- FeScW (space group Imma): r²SCAN (remark: metallic, and in good metals electrons carry most of the heat) Pugh's ratio B/G 2.11, longitudinal speed of sound 4.91 km s⁻¹, transverse acoustic velocity 2.64 km s⁻¹, average acoustic velocity 2.95 km s⁻¹, T_Debye 346 K, minimum phonon thermal conductivity 0.88 W/mK
- C6H12MgO14P2 (space group P-1): r2SCAN+rVV10 Pugh's ratio B/G 1.59, longitudinal speed of sound 4.99 km s⁻¹, transverse acoustic velocity 2.92 km s⁻¹, average acoustic velocity 3.24 km s⁻¹, T_Debye 464 K, minimum phonon thermal conductivity 1.4 W/mK
- Mg4B2S6O25 (space group P-3): r²SCAN Pugh's ratio B/G 1.30, longitudinal speed of sound 6.68 km s⁻¹, transverse acoustic velocity 4.12 km s⁻¹, average acoustic velocity 4.54 km s⁻¹, T_Debye 602 K, minimum phonon thermal conductivity 1.6 W/mK
- AuNbTi2 (space group P4/mmm): r²SCAN (remark: metallic, and in good metals electrons carry most of the heat) Pugh's ratio B/G 3.24, longitudinal speed of sound 4.73 km s⁻¹, transverse acoustic velocity 2.21 km s⁻¹, average acoustic velocity 2.49 km s⁻¹, T_Debye 288 K, minimum phonon thermal conductivity 0.77 W/mK